Within harmonic transition-state theory on optB88-vdW//rev-vdW-DF2, Cl loss from TaCl$_{5}$* to give TaCl$_{4}$* and Cl* on the Al-terminated (110) facet of Al$_{3}$Ta already carrying 17.2 H adatoms per nm² (supercell area of 1.4 nm²) (remark: the same calculation in rev-vdW-DF2 missed its lab check on clean surfaces' barriers; the surface itself rearranges; it may split as it lands; the search may have missed a lower arrangement of the layer; may include a further rebuilding of the surface; may be too fast, as any rise to the separated fragments isn't counted) is found to have a log10 of the forward rate coefficient in s⁻¹ at 200 °C of 10.9, a log10 of the forward rate coefficient in s⁻¹ at 300 °C of 11.1 and a log10 of the forward rate coefficient in s⁻¹ at 400 °C of 11.2.
Within harmonic transition-state theory on r2SCAN+rVV10//rev-vdW-DF2, the reaction CH3CH(CH3)OH* → CH3CH(CH2)OH* + H* on Mo(110) precovered with 5.3 Br per nm² (1.12 nm² cell) (remark: the same calculation in rev-vdW-DF2 missed its lab check on clean surfaces' barriers; the layer rearranges into a higher form than its reference, and a lower one may exist; may be too fast, as any rise to the separated fragments isn't counted) is found to have a log10 of the forward rate coefficient in s⁻¹ at 200 °C of 4.3, a log10 of the forward rate coefficient in s⁻¹ at 300 °C of 5.8 and a log10 of the forward rate coefficient in s⁻¹ at 400 °C of 6.8.
the decomposition of surface-bound Al(C$_{2}$H$_{5}$)$_{2}$Cl to surface-bound Al(C$_{2}$H$_{5}$)Cl and C$_{2}$H$_{5}$ on aluminum-terminated NiAl(100) was studied in harmonic transition-state theory on rev-vdW-DF2 (remark: this method missed its lab check on barriers), where its log10 of the forward rate coefficient in s⁻¹ at 200 °C equals 11.0, its log10 of the forward rate coefficient in s⁻¹ at 300 °C equals 11.3, its log10 of the forward rate coefficient in s⁻¹ at 400 °C equals 11.5, its log10 of the reverse rate constant in s⁻¹ at 300 °C, per site at unit coverages equals 6.0 and its log10 of the fraction of gas-phase collisions with the surface that lead to reaction at 300 °C equals 0.0.
the reaction Ru(C6H6)(chd)* → Ru(cyclo[CCHCHCHCHCH])(chd)* + H* on Al/Ru-terminated RuAl(110) (chd: 1,3-cyclohexadiene) was studied in harmonic transition-state theory on optB88-vdW//rev-vdW-DF2 (remark: the same calculation in rev-vdW-DF2 missed its lab check on barriers), where its log10 of the forward rate coefficient in s⁻¹ at 200 °C equals 11.3, its log10 of the forward rate coefficient in s⁻¹ at 300 °C equals 11.5, its log10 of the forward rate coefficient in s⁻¹ at 400 °C equals 11.6 and its log10 of the fraction of gas-phase collisions with the surface that lead to reaction at 300 °C equals 0.0.
Within harmonic transition-state theory on r2SCAN+rVV10//rev-vdW-DF2, the reaction Rh(EtCp)(chd)* → Rh(chd)* + (EtCp)* on Rh(211) precovered with 7.3 CO per nm² (1.78 nm² cell, chd: 1,3-cyclohexadiene) (remark: the same calculation in rev-vdW-DF2 missed its lab check on clean surfaces' barriers; the barrier may be far too high, as the path may not begin at the reactant's lowest pose; a lower path may have been missed; the slab's lower magnetic state isn't used; may be too fast, as any rise to the separated fragments isn't counted) is found to have a log10 of the forward rate coefficient in s⁻¹ at 200 °C of -2.7, a log10 of the forward rate coefficient in s⁻¹ at 300 °C of -0.2, a log10 of the forward rate coefficient in s⁻¹ at 400 °C of 1.6 and a log10(reaction probability per collision from the gas) at 300 °C, site blocking by the layer ignored of 0.0.
Within harmonic transition-state theory on RPBE//rev-vdW-DF2, CHCHCCH(O)CH$_{2}$CH$_{2}$CC* dissociation to CCHCCH(O)CH$_{2}$CH$_{2}$CC* + H* at the (100) surface of iridium is found to have a log10 of the forward rate coefficient in s⁻¹ at 200 °C of 3.5, a log10 of the forward rate coefficient in s⁻¹ at 300 °C of 5.2, a log10 of the forward rate coefficient in s⁻¹ at 400 °C of 6.5 and a log10 of the reverse rate constant in s⁻¹ at 300 °C, per site at unit coverages of 6.7.
Al(CH$_{3}$)* → Al* + CH$_{3}$* on the Al-terminated Ni$_{2}$Al$_{3}$(10$\bar{1}$1) surface was studied in harmonic transition-state theory on r2SCAN+rVV10//rev-vdW-DF2 (remark: the same calculation in rev-vdW-DF2 missed its lab check on barriers; the barrier may be too low, as DFT didn't follow the whole path), where its log10 of the forward rate coefficient in s⁻¹ at 200 °C equals 3.6, its log10 of the forward rate coefficient in s⁻¹ at 300 °C equals 5.1, its log10 of the forward rate coefficient in s⁻¹ at 400 °C equals 6.1 and its log10 of the reverse rate constant in s⁻¹ at 300 °C, per site at unit coverages equals 3.9.
the reaction cyclo[C(CH3)N(CH3)SiH2N(CH3)]* → SiH2N(C(CH3)(NCH3))(CH3)* on Ni/Si-terminated NiSi(010) (axes b < a < c) was studied in harmonic transition-state theory on r2SCAN+rVV10//rev-vdW-DF2 (remark: the same calculation in rev-vdW-DF2 missed its lab check on barriers), where its log10 of the forward rate coefficient in s⁻¹ at 200 °C equals 8.2, its log10 of the forward rate coefficient in s⁻¹ at 300 °C equals 9.1, its log10 of the forward rate coefficient in s⁻¹ at 400 °C equals 9.7 and its log10(k_−1/s⁻¹), reverse step, T = 300 °C equals 7.5.
Within harmonic transition-state theory on optB88-vdW//rev-vdW-DF2, the elementary step HCOOH* → CHOH* + O* on CH$_{2}$CHCHCH$_{2}$-covered Ru(0001) with 2.0 preadsorbed CH$_{2}$CHCHCH$_{2}$ per nm² (supercell area of 1.02 nm²) (remark: the same calculation in rev-vdW-DF2 missed its lab check on clean surfaces' barriers) is found to have a log10 of the forward rate coefficient in s⁻¹ at 200 °C of 3.6, a log10 of the forward rate coefficient in s⁻¹ at 300 °C of 5.1 and a log10 of the forward rate coefficient in s⁻¹ at 400 °C of 6.2.
Within harmonic transition-state theory on RPBE//rev-vdW-DF2, the reaction HfHCp(NH)* → HfCp(NH)* + H* on Hf/N-terminated HfN(100) is found to have a log10 of the forward rate coefficient in s⁻¹ at 200 °C of 1.2, a log10 of the forward rate coefficient in s⁻¹ at 300 °C of 3.3, a log10 of the forward rate coefficient in s⁻¹ at 400 °C of 4.8 and a log10 of the reverse rate constant in s⁻¹ at 300 °C, per site at unit coverages of 8.5.
Within harmonic transition-state theory on r2SCAN+rVV10//rev-vdW-DF2, Cl loss from Si$_{2}$Cl$_{6}$* to give SiCl$_{2}$SiCl$_{3}$* and Cl* on the Si-terminated (110) facet of Mo$_{3}$Si already carrying 5.9 Br adatoms per nm² (supercell area of 1.35 nm²) (remark: the same calculation in rev-vdW-DF2 missed its lab check on clean surfaces' barriers; DFT didn't follow the whole path; may be too fast, as any rise to the separated fragments isn't counted) is found to have a log10 of the forward rate coefficient in s⁻¹ at 200 °C of -2.3, a log10 of the forward rate coefficient in s⁻¹ at 300 °C of 0.2, a log10 of the forward rate coefficient in s⁻¹ at 400 °C of 2.0 and a log10(reaction probability per collision from the gas) at 300 °C, site blocking by the layer ignored of -13.2.
the reaction WO(C2H5)Cl3* + H* → WOCl3* + C2H6* on W(110) was studied in harmonic transition-state theory on optB88-vdW//rev-vdW-DF2 (remark: the same calculation in rev-vdW-DF2 missed its lab check on barriers; a lower path, on which other bonds change too, may exist; the barrier may be far too high, as the path may not begin at the reactant's lowest pose), where its log10 of the forward rate constant in s⁻¹ at 200 °C, per site at unit coverages equals -1.3, its log10 of the forward rate constant in s⁻¹ at 300 °C, per site at unit coverages equals 1.2, its log10 of the forward rate constant in s⁻¹ at 400 °C, per site at unit coverages equals 3.0 and its log10 of the reverse rate constant in s⁻¹ at 300 °C, per site at unit coverages equals -2.5.
Within harmonic transition-state theory on RPBE//rev-vdW-DF2, the reaction SiH2Cl2* → SiH2Cl* + Cl* on Si-terminated PtSi(011) (axes b < a < c) precovered with 5.1 F per nm² (1.58 nm² cell) (remark: the reactant is unbound in this method, so this means little) is found to have a log10 of the forward rate coefficient in s⁻¹ at 200 °C of -14.7, a log10 of the forward rate coefficient in s⁻¹ at 300 °C of -10.1 and a log10 of the forward rate coefficient in s⁻¹ at 400 °C of -6.9.
TiF$_{4}$* dissociation to TiF$_{3}$* + F* over Cl-precovered (10.3 nm⁻²), Si-terminated C54-TiSi$_{2}$(111) (supercell area of 1.36 nm²) was studied in harmonic transition-state theory on RPBE//rev-vdW-DF2 (remark: the surface itself rearranges; the layer rearranges into a lower form than its reference; counts from the reactant's rearranged layer; the top may be too high, as its layer is in a higher form than the reactant's; may include a further rebuilding of the surface; a lower path, on which other bonds change too, may exist; only an estimate, as no saddle converged; may be too fast, as any rise to the separated fragments isn't counted; the reactant is unbound in this method, so this means little), where its log10 of the forward rate coefficient in s⁻¹ at 200 °C equals -27.2, its log10 of the forward rate coefficient in s⁻¹ at 300 °C equals -20.5 and its log10 of the forward rate coefficient in s⁻¹ at 400 °C equals -15.8.
Within harmonic transition-state theory on r2SCAN+rVV10//rev-vdW-DF2, the reaction Al(CH3CH(CH2)CH3)2Cl* → Al(CH3CH(CH2)CH3)Cl* + CH3CH(CH2)CH3* on Al/Cu-terminated η2-CuAl(001) (axes b < c < a) (remark: the same calculation in rev-vdW-DF2 missed its lab check on barriers; no saddle was found on the path) is found to have a log10 of the forward rate coefficient in s⁻¹ at 200 °C of 11.8, a log10 of the forward rate coefficient in s⁻¹ at 300 °C of 12.2, a log10 of the forward rate coefficient in s⁻¹ at 400 °C of 12.5, a log10 of the reverse rate constant in s⁻¹ at 300 °C, per site at unit coverages of 11.5 and a log10 of the fraction of gas-phase collisions with the surface that lead to reaction at 300 °C of 0.0.
Within harmonic transition-state theory on optB88-vdW//rev-vdW-DF2, the reaction SiH2I2* → SiH2I* + I* on Co/Si-terminated CoSi(100) precovered with 13.7 Si per nm² (1.17 nm² cell) (remark: the same calculation in rev-vdW-DF2 missed its lab check on clean surfaces' barriers) is found to have a log10 of the forward rate coefficient in s⁻¹ at 200 °C of 8.6, a log10 of the forward rate coefficient in s⁻¹ at 300 °C of 9.2, a log10 of the forward rate coefficient in s⁻¹ at 400 °C of 9.6, a log10 of the reverse rate constant in s⁻¹ at 300 °C, per site at unit coverages of -1.7 and a log10 of the fraction of gas-phase collisions with the surface that lead to reaction at 300 °C of -1.7.